DFT results

GGA-PBEsol gives B4P2AsSb (space group P3m1, trigonal) a volume of 14 Å³/atom. r²SCAN predicts that the lead zirconium titanium oxide Pb3ZrTi2O9 (space group P4/mmm, tetragonal) (at 6 gigapascals) has a unit-cell parameter a of 3.993 Å, a unit-cell parameter c of 11.86 Å, a density ρ of 8.364 g/cm3, a mean distance to the closest neighbouring atom of 2.117 Å, a minimum first-shell distance around Zr of 1.996 Å and a longest Zr–neighbour distance in the first coordination sphere of 2.108 Å. rSCAN predicts that ordered GaTe0.5S0.5 (space group P4/mmm, tetragonal) has a DOS within ~0.2 eV of E_F of 0.328 states/eV per atom and an avg. Fermi velocity v_F of 9.286 10⁵ m/s. TPSS gives hexagonal zinc sulphide (initial structure: wurtzite) (remark: doubtful: it includes the strain energy of another functional's geometry) an E − E(P63mc) of 0.42 meV atom⁻¹. GGA-PBEsol gives MgZnHg2Te4 (space group I-42m) (+3% biaxial strain in the (001) plane) a computed band gap E_g of 0.3 eV. r²SCAN predicts that Ta6IrRh intermetallic (space group Pm-3, cubic) has an E_form of -0.4 eV atom⁻¹. HSE gives the beryllium mercury zinc sulfide Be3HgZn3S7 (space group R3m, rhombohedral) a volume of 18 Å³/atom. HSE predicts that the calcium lanthanum selenide CaLaSe2 (space group P4/mmm, tetragonal) (-1.5% (001) biaxial strain) has a computed band gap E_g of 0.0 eV.